Calculated properties

[SCAN+rVV10] indium gallium aluminum arsenide InGaAlAs₃ [C2], neutral antisite Ga on the As sublattice (Ga_{As}) (next to 2 Al, 1 Ga and 1 In), 36-atom cell, from the pure elements (remark: doubtful: it includes the strain energy of another functional's geometry): defect formation energy = 2.51 eV